We ran rev-vdW-DF2 on cyclo[C(O)CCCHCHCH]* on Ir(100) and found that its net Bader charge on the adsorbate is -0.73 e, its work function change on adsorption (one adsorbate per 1.19 nm²) is -0.57 eV and its highest harmonic wavenumber of the adsorbate is 3100 cm-1.
When Zr(C2H5)CpCl2 adsorbed on Al-terminated D023-ZrAl3(110) is calculated with rev-vdW-DF2 (remark: a bond is so stretched that an adsorbate may be little more than its pieces), the net Bader charge on the adsorbate is -1.17 e, the work function change on adsorption (one adsorbate per 2.45 nm²) is -0.28 eV and the highest harmonic wavenumber of the adsorbate is 3168 cm-1.
When CH3O adsorbed on Mo(110) precovered with 1.1 PhMe per nm² (supercell area of 1.75 nm²) is calculated with rev-vdW-DF2, the net Bader charge on the adsorbate is -0.64 e, the work function change on adsorption is -0.21 eV and the highest harmonic wavenumber of the adsorbate is 3000 cm-1.
When Co(iPr-dad)2 adsorbed on Co/Si-terminated CoSi(100) precovered with 5.1 Cl per nm² (1.56 nm² cell, iPr-dad: 1,4-diisopropyl-1,4-diazabutadiene) is calculated with rev-vdW-DF2, the net Bader charge on the adsorbate is 0.93 e, the work function change on adsorption is -1.93 eV and the highest harmonic wavenumber of the adsorbate is 3103 cm-1.
We ran r2SCAN+rVV10 on SiH(NMe2)3 adsorbed on bare monoclinic HfO2(001) (molecularly adsorbed at 0.95 per nm²) (remark: the surface is metastable, as it has a lower form; at best metastable, as a reacted form is lower in r2SCAN+rVV10; a bond of the surface opens) and found that its net Bader charge on the adsorbate is 0.25 e and its vacuum level shift on adsorption is -0.94 eV.
When octafluorocyclobutane adsorbed on hydroxylated wurtzite ZnO(0001), with 5.6 bridging OH per nm² (molecularly adsorbed at 0.92 per nm²) is calculated with r2SCAN+rVV10 (remark: the slab has an unscreened polarization field), the net Bader charge on the adsorbate is -0.07 e and the vacuum level shift on adsorption is 0.04 eV.
When dicobalt hexacarbonyl tert-butylacetylene adsorbed on bare rutile SnO2(110) (coverage 0.78 per nm², intact) is calculated with r2SCAN+rVV10, the net Bader charge on the adsorbate is 0.04 e and the vacuum level shift on adsorption is -1.41 eV.
When N2O adsorbed on Rh(111) precovered with 3.0 PF3 per nm² (1.01 nm² cell) is calculated with rev-vdW-DF2, the net Bader charge on the adsorbate is -0.10 e, the work function change on adsorption is -0.12 eV and the highest harmonic wavenumber of the adsorbate is 2307 cm-1.
When Ni(PF3)4 adsorbed on the mixed aluminum/nickel-terminated (110) face of NiAl already covered with 4.9 C2H5 species per square nanometer (supercell area of 1.64 nm²) is calculated with rev-vdW-DF2, the net Bader charge on the adsorbate is -0.04 e, the work function change on adsorption is -0.01 eV and the highest harmonic wavenumber of the adsorbate is 897 cm-1.
We ran rev-vdW-DF2 on I atom adsorbed on Ru(0001) at a Cl precoverage of 5.9 nm⁻² (supercell area of 1.02 nm²) and found that its net Bader charge on the adsorbate is -0.08 e, its work function change on adsorption is 0.03 eV and its highest harmonic wavenumber of the adsorbate is 136 cm-1.
We ran rev-vdW-DF2 on MoF adsorbed on Si-terminated Mo3Si(110) precovered with 5.9 F per nm² (supercell area of 1.35 nm²) (remark: the layer rearranges into a higher form than its reference, and a lower one may exist) and found that its net Bader charge on the adsorbate is 0.23 e, its work function change on adsorption is -0.07 eV and its highest harmonic wavenumber of the adsorbate is 633 cm-1.
When SiH2Cl adsorbed on Si-terminated NiSi2(111) precovered with 9.5 Cl per nm² (supercell area of 1.15 nm²) is calculated with rev-vdW-DF2 (remark: the surface itself rearranges; the layer rearranges into a higher form than its reference, and a lower one may exist), the net Bader charge on the adsorbate is 0.16 e, the work function change on adsorption is -0.06 eV and the highest harmonic wavenumber of the adsorbate is 2256 cm-1.
We ran r2SCAN+rVV10 on NO adsorbed on Ge(100)-(2×1), with one H on each dimer atom (coverage 0.78 per nm², intact) (remark: at best metastable, as a reacted form is lower in r2SCAN+rVV10) and found that its net Bader charge on the adsorbate is -0.11 e, its vacuum level shift on adsorption is 0.06 eV and its magnitude of the adsorbate's Hirshfeld spin moment is 0.95 μB.
When CHF3 adsorbed at a hydroxylated β-Ga2O3(010) surface with 5.8 singly coordinated and 5.8 bridging OH per nm² (molecularly adsorbed at 0.73 per nm²) is calculated with r2SCAN+rVV10, the net Bader charge on the adsorbate is -0.03 e and the vacuum level shift on adsorption is 0.15 eV.
When CH2 adsorbed on the CH3-precovered Si-terminated CoSi2(111) surface (5.4 CH3/nm²) (supercell area of 1.12 nm²) is calculated with rev-vdW-DF2 (remark: the surface itself rearranges), the net Bader charge on the adsorbate is -0.93 e, the work function change on adsorption is 0.02 eV and the highest harmonic wavenumber of the adsorbate is 3070 cm-1.
When SiHCl3 adsorbed on Si-terminated TaSi2(10-12) with 11.8 × 10¹⁴ atoms/cm² of predeposited Si (supercell area of 1.53 nm²) is calculated with rev-vdW-DF2, the net Bader charge on the adsorbate is -0.07 e, the work function change on adsorption is 0.09 eV and the highest harmonic wavenumber of the adsorbate is 2190 cm-1.
We ran rev-vdW-DF2 on SiH3SiHSiH3 adsorbed on Ni/Si-terminated NiSi(111) precovered with 1.9 (EtCp) per nm² (1.54 nm² cell) and found that its net Bader charge on the adsorbate is -0.13 e, its work function change on adsorption is 0.26 eV and its highest harmonic wavenumber of the adsorbate is 2143 cm-1.
When H2O adsorbed on Si-terminated NbSi2(10-12) precovered with 13.7 O per nm² (supercell area of 1.53 nm²) is calculated with rev-vdW-DF2 (remark: the surface itself rearranges; the layer rearranges into a lower form than its reference; the layer has a lower arrangement that the search missed; may include a further rebuilding of the surface), the net Bader charge on the adsorbate is -0.01 e, the work function change on adsorption is -0.42 eV and the highest harmonic wavenumber of the adsorbate is 3581 cm-1.
When Cu(hfac)(cod) adsorbed on Al-terminated θ-CuAl2(001) precovered with 3.8 C2H5 per nm² (1.83 nm² cell, cod: 1,5-cyclooctadiene, hfac: hexafluoroacetylacetonate) is calculated with rev-vdW-DF2 (remark: the layer rearranges into a higher form than its reference, and a lower one may exist; an adsorbed state may be short-lived; it may split as it lands), the net Bader charge on the adsorbate is -2.37 e, the work function change on adsorption is -0.10 eV and the highest harmonic wavenumber of the adsorbate is 3107 cm-1.